{"formula": "zircon-type scandium phosphate", "case": "aluminum atom occupying a scandium lattice site (Al_Sc), in the growth that favours it most", "xc": "r2SCAN with HSE06 band edges", "remark": "further charges may be stable", "formation energy with Fermi level at valence band top (charge +2) [eV]": 1.29, "formation energy with Fermi level at valence band top (charge +1) [eV]": 1.17, "formation energy with Fermi level at valence band top (charge 0) [eV]": 1.94}
{"formula": "Cs2HgI4", "sg": "P21/m", "case": "(001) surface, ending in Cs over I, from the bulk band edges", "xc": "r2SCAN+rVV10", "electron affinity [eV]": 3.00}
{"formula": "α-AlF3", "sg": "R-3c", "case": "Al vacancy", "xc": "HSE06", "remark": "further charges may be stable", "zero phonon line (electron capture at charge -2) [eV]": 5.80, "relaxation energy (electron capture at charge -2) [eV]": 2.57, "mean phonon energy (electron capture at charge -2) [meV]": 71, "lower bound on the Huang Rhys factor (electron capture at charge -2)": 36.2, "classical barrier to nonradiative capture (electron capture at charge -2) [eV]": 1.02, "emission peak if radiative (electron capture at charge -2) [eV]": 3.23}
{"formula": "Gd2GeO5", "sg": "Pnma", "case": "(210) surface, 3 O termination above 2 O", "xc": "r²SCAN", "computed gap at face [eV]": 3.95}
{"formula": "Ir3Ge", "sg": "I4/mcm", "case": "(110) surface, ending in half a plane of Ir2Ge2 over Ir", "xc": "r²SCAN", "outer atoms move out from slab middle (Ir) [Å]": -0.28, "outer atoms move out from slab middle (Ge) [Å]": -0.21}
{"formula": "skutterudite PrFe4Sb12", "case": "(111) surface, PrSb3 (out of PrSb6) termination above 3 Sb, 3 Fe (out of 4 Fe) and 3 Sb", "xc": "r²SCAN", "work function [eV]": 4.35}
{"formula": "Mn2FeSi", "sg": "F-43m", "case": "(110) surface, Mn2FeSi termination above Mn2FeSi", "xc": "r²SCAN", "tensile surface stress averaged over directions [N/m]": 0.0}
{"formula": "pyrite-type osmium disulfide", "sg": "Pa-3", "case": "(100) surface, S termination above Os, from the bulk band edges", "xc": "HSE06", "electron affinity [eV]": 4.76}
{"formula": "Bi2Ge3O9", "sg": "P63/m", "case": "Sn on Bi's site, in the growth that favours it most", "xc": "r2SCAN with HSE06 band edges", "formation energy with Fermi level at valence band top (charge +1) [eV]": -0.14, "formation energy with Fermi level at valence band top (charge 0) [eV]": 1.75, "formation energy with Fermi level at valence band top (charge -1) [eV]": 3.99}
{"formula": "Bi2MnCrO6", "sg": "P1", "case": "(110) surface, O termination above O, O and 2 Bi, from the bulk band edges", "xc": "r2SCAN+U", "ionization potential [eV]": 4.50}
{"formula": "Lu4Hf3O12", "sg": "P-1", "case": "chlorine atom occupying an oxygen lattice site (Cl_O), site 2i at 0.41 0.58 0.18", "xc": "r2SCAN with HSE06 band edges", "remark": "further charges may be stable", "emission width at 300 K (hole capture at charge 0) [eV]": 0.68}
{"formula": "calcium metagermanate (CaGeO3)", "sg": "P-1", "case": "lithium atom occupying a calcium lattice site (Li_Ca), site 2i at 0.28 0.89 0.87", "xc": "r2SCAN with HSE06 band edges", "transition level above valence band (0/-1) [eV]": 1.68, "transition level below conduction band (0/-1) [eV]": 3.54}
{"formula": "CoMoTeO6", "sg": "P21212", "xc": "r2SCAN+U+rVV10", "exfoliation energy [meV/Å²]": 34.0, "exfoliation energy [meV/atom]": 50, "layer ionisation energy [eV]": 7.55}
{"formula": "YbOs2Si2", "sg": "I4/mmm", "case": "(101) surface, Yb termination above Os", "xc": "r²SCAN", "work function [eV]": 3.00}
{"formula": "Ba3Cr2WO9", "sg": "P63/mmc", "case": "(10-10) surface, ending in 2 O over Ba2Cr2O2", "xc": "r2SCAN+U", "outer atoms move out from slab middle (O) [Å]": -0.11}
{"formula": "CsYCdSe3", "sg": "Cmcm", "case": "Co on Y's site", "xc": "DD-RSH-CAM", "transition level above valence band (+2/0) [eV]": 0.47, "transition level below conduction band (+2/0) [eV]": 3.31, "transition level above valence band (0/-1) [eV]": 0.72, "transition level below conduction band (0/-1) [eV]": 3.05}